DFT results

BaTaSe3 (#194) by hybrid DFT (HSE06) => calculated energy gap 0.00 eV
LiGa(CO3)2 (R-3) by DFT (r2SCAN) => nearest-neighbour C–O distance 1.28 Å, nearest-neighbour Ga–O distance 1.98 Å, nearest-neighbour Li–O distance 2.16 Å
Sr2EuCu2GaO7 (#46) by DFT (r2SCAN) => europium site moment 6.05 μB
SrGaSbO (#186) by DFT (r2SCAN) => shear modulus of elasticity 31.4 GPa, tensile modulus 78.5 GPa, Poisson's ratio ν 0.25, ρ_calc 5.16 g/cc, bulk modulus (K) 51.0 GPa, universal anisotropy index A^U 0.25
Rb3H6TeO6Cl3 (R-3c) by hybrid DFT (HSE06) => calculated E_g^dir 5.29 eV, calculated band-gap energy (incl. SOC) 5.23 eV, calculated direct band gap with SOC 5.26 eV
Sc2RuGa3 (#166) by DFT (r2SCAN) => imaginary part of the dielectric constant due to interband transitions at 0.5 eV 63, imaginary part of the dielectric constant due to interband transitions at 0.75 eV 30, imaginary part of the dielectric constant due to interband transitions at 1 eV 27, imaginary part of the dielectric constant due to interband transitions at 1.25 eV 27, imaginary part of the dielectric constant due to interband transitions at 1.5 eV 21, imaginary part of the dielectric constant due to interband transitions at 2 eV 15
MgZrZn6 (Amm2) by DFT (r2SCAN) => V/N 16.0 A^3/atom
EuRh2Si2 (#139) by DFT (r2SCAN) => logarithmic derivative of the magnetic moment with respect to volume 0.02, bulk modulus (K) 119 GPa